Computed values

NaNi₃O₆ in C2/m was studied in r2SCAN+U, where its computed minimum direct band gap equals 0.94 eV.
LuCoI₄F in P-42c was studied in r2SCAN+U, where its computed minimum direct band gap equals 2.37 eV.
Within HSE06 hybrid DFT, Al₂SnTe₄ in I4 is found to have a computed minimum direct band gap of 1.73 eV.
Within HSE06 hybrid DFT, CsTiBO₄ in P6₃mc is found to have a computed minimum direct band gap of 5.64 eV.
CaMg₂Sb₂ in P-3m1 was studied in HSE06 hybrid DFT, where its computed minimum direct band gap equals 2.06 eV.
Cs₂GeF₆ in P4₂/mnm was studied in HSE06 hybrid DFT, where its computed minimum direct band gap equals 7.92 eV.
Within HSE06 hybrid DFT, NbI₂Br₂ in C2/m is found to have a computed minimum direct band gap of 0.79 eV.
Within HSE06 hybrid DFT, Rb₂Au₃As₂ in P-3m1 is found to have a computed minimum direct band gap of 1.80 eV.
Within r2SCANh, K₄ScCr₂F₁₂ in Fdd2 is found to have a computed minimum direct band gap of 2.81 eV and a ρ of 3.13 g/cm3.
TlAu3Te2 in P-3m1 was studied in HSE06 hybrid DFT, where its computed minimum direct band gap equals 1.25 eV.
NaScP₂Se₆ in R3 was studied in r2SCAN meta-GGA, where its computed minimum direct band gap equals 2.47 eV.
RhPSe in Pmn2₁ was studied in HSE06 hybrid DFT, where its computed minimum direct band gap equals 1.57 eV.
Within r2SCANh, RbLi₃TiS₄ in I222 is found to have a computed minimum direct band gap of 3.40 eV, a ρ of 2.32 g/cm3 and a signed distance to the hull of all other phases (positive above) of 103 meV/atom.
As₂OS₂ in Cm was studied in HSE06 hybrid DFT, where its computed minimum direct band gap equals 2.67 eV.
Within r2SCAN+rVV10, Lu2CCl2 in R-3m is found to have a computed minimum direct band gap of 1.32 eV.
Within HSE06 hybrid DFT, Na₆Hg₅O₈ in C2/m is found to have a computed minimum direct band gap of 2.64 eV.